Task: estimate the PET-OMat-S (machine-learned potential) result for the (100) surface of YSc5N6 (C2/m) (9.6 Å film).
Answer: surface energy γ 2.55 J/m²

Task: estimate the PBEsol result for the (100) surface of MnP-type PdSi (Pnma) (11.1 Å film).
Answer: surface energy γ 1.81 J/m²

Q: What does PBEsol give for a (0001) slab of Li-Hg compound LiHg<sub>3</sub> (P6<sub>3</sub>/mmc) (d<sub>slab</sub> = 4.8 Å)?
A: The surface energy γ is 0.50 J/m².

Task: estimate the PBEsol result for a (110) slab of stishovite (silicon dioxide) (P4<sub>2</sub>/mnm) (d<sub>slab</sub> = 11.8 Å).
Answer: surface energy γ 1.35 J/m²
In the lab, SiO2 (phase not stated) shows a mean surface energy of 0.287 J/m² (surface free energy in vacuo).

Q: What does PET-MAD-S 1.6+D3(BJ) (machine-learned potential) give for a (010) slab of β-pentalithium aluminate (d<sub>slab</sub> = 12.8 Å)?
A: The surface energy γ is 1.42 J/m².

Task: estimate the PBE result for a (010) slab of Mo-Al compound Mo<sub>3</sub>Al (Immm) (d<sub>slab</sub> = 6.6 Å).
Answer: surface energy γ 2.42 J/m²

Task: estimate the r²SCAN+rVV10 result for the (001) surface of Pd3B (Pnma) (12.1 Å film) (remark: doubtful: it includes the strain energy of another functional's geometry).
Answer: surface energy γ 1.82 J/m²

Task: estimate the PBE result for the (11-20) surface of TaNbC (P3m1) (7.8 Å film).
Answer: surface energy γ 3.23 J/m²

Q: What does LDA give for a (010) slab of ordered CuIn<sub>0.5</sub>Al<sub>0.5</sub>O<sub>2</sub> (C2/m) (d<sub>slab</sub> = 4.5 Å)?
A: The surface energy γ is 1.25 J/m².

Task: estimate the MACE-MPA-0 (machine-learned potential) result for a (10-10) slab of Pb<sub>3</sub>SeTe<sub>2</sub> (P-3m1) (d<sub>slab</sub> = 11.6 Å).
Answer: surface energy γ 0.27 J/m²

Task: estimate the PBEsol result for a (100) slab of ordered Ca<sub>0.5</sub>Sr<sub>0.5</sub>O<sub>2</sub> (I422) (d<sub>slab</sub> = 12.1 Å).
Answer: surface energy γ 1.01 J/m²

Task: estimate the PBEsol result for a (100) slab of lithium nickel palladium arsenide (Li<sub>4</sub>NiPdAs<sub>4</sub>) (C2/m) (d<sub>slab</sub> = 6.3 Å).
Answer: surface energy γ 0.35 J/m²

Q: What does r2SCAN give for a (11-20) slab of Al<sub>2</sub>AsGaP<sub>2</sub> (P3m1) (d<sub>slab</sub> = 7.9 Å) (remark: doubtful: it includes the strain energy of another functional's geometry)?
A: The surface energy γ is 0.90 J/m².

Q: What does r²SCAN+D3(BJ) give for the (11-20) surface of KYS2 (R-3m) (4.1 Å film)?
A: The surface energy γ is 0.71 J/m².

Q: What does WC give for a (11-20) slab of yttrium aluminum silicide (YAl<sub>2</sub>Si<sub>2</sub>) (P-3m1) (d<sub>slab</sub> = 4.2 Å) (remark: doubtful: it includes the strain energy of another functional's geometry)?
A: The surface energy γ is 1.19 J/m².

Task: estimate the rev-vdW-DF2 result for the (110) surface of fluorite-type PtAl2 (Fm-3m) (12.5 Å film).
Answer: surface energy γ 1.53 J/m²

Q: What does r2SCAN give for a (010) slab of ordered In<sub>0.5</sub>Sc<sub>0.25</sub>Al<sub>0.25</sub>N (Cm) (d<sub>slab</sub> = 5.2 Å) (remark: doubtful: it includes the strain energy of another functional's geometry)?
A: The surface energy γ is 1.63 J/m².

Q: What does MACE-MPA-0 (machine-learned potential) give for a (010) slab of Co-Fe compound CoFe (Cmme) (d<sub>slab</sub> = 6.0 Å)?
A: The surface energy γ is 2.32 J/m².

Task: estimate the PBEsol result for the (100) surface of Ta2Mo2CN (I-4m2) (6.5 Å film).
Answer: surface energy γ 2.36 J/m²

Q: What does PBEsol give for a (100) slab of copper indium aluminum oxide (Cu<sub>3</sub>In<sub>2</sub>AlO<sub>6</sub>) (C2/m) (d<sub>slab</sub> = 21.1 Å)?
A: The surface energy γ is 1.79 J/m².

Q: What does r2SCAN give for a (110) slab of ytterbium dihydride (Pnma) (d<sub>slab</sub> = 4.4 Å) (remark: doubtful: it includes the strain energy of another functional's geometry)?
A: The surface energy γ is 0.97 J/m².

Q: What does PET-MAD-S 1.6+D3(BJ) (machine-learned potential) give for a (11-20) slab of AsGa<sub>3</sub>PSb (P3m1) (d<sub>slab</sub> = 6.2 Å)?
A: The surface energy γ is 0.79 J/m².

Task: estimate the r²SCAN+D3(BJ)-ATM result for the (001) surface of MnP-type PdGe (Pnma) (12.4 Å film).
Answer: surface energy γ 1.55 J/m²

Task: estimate the MACE-MPA-0 (machine-learned potential) result for the (10-10) surface of LaPtIn (P-62m) (6.6 Å film).
Answer: surface energy γ 0.98 J/m²

Task: estimate the PET-OMat-S (machine-learned potential) result for a (010) slab of iron nickel boride (FeNiB<sub>2</sub>) (Amm2) (d<sub>slab</sub> = 8.6 Å).
Answer: surface energy γ 2.84 J/m²

Q: What does PET-OMat-S (machine-learned potential) give for a (110) slab of Ru-Co-Ni-Al compound RuCoNiAl (F-43m) (d<sub>slab</sub> = 6.1 Å)?
A: The surface energy γ is 2.10 J/m².

Q: What does PBEsol give for a (11-20) slab of strontium manganese phosphide (SrMn<sub>2</sub>P<sub>2</sub>) (P-3m1) (d<sub>slab</sub> = 7.5 Å)?
A: The surface energy γ is 1.19 J/m².

Task: estimate the SevenNet-0 (machine-learned potential) result for a (0001) slab of sodium (P6<sub>3</sub>/mmc) (d<sub>slab</sub> = 6.2 Å).
Answer: surface energy γ 0.09 J/m²
In experiments on Na (Im-3m), the mean surface energy is 0.28 J/m².

Task: estimate the PBE result for a (001) slab of magnesium copper arsenide (MgCuAs) (P4/nmm) (d<sub>slab</sub> = 6.3 Å).
Answer: surface energy γ 0.56 J/m²

Task: estimate the PBEsol result for a (110) slab of face-centered cubic thorium (d<sub>slab</sub> = 8.8 Å).
Answer: surface energy γ 1.42 J/m²

Q: What does PET-OMat-S (machine-learned potential) give for a (010) slab of GeTa<sub>2</sub>Te (Imm2) (d<sub>slab</sub> = 7.2 Å)?
A: The surface energy γ is 1.47 J/m².

Q: What does r²SCAN+D4 give for a (110) slab of rock-salt strontium telluride (Fm-3m) (d<sub>slab</sub> = 18.7 Å) (remark: doubtful: it includes the strain energy of another functional's geometry)?
A: The surface energy γ is 0.72 J/m².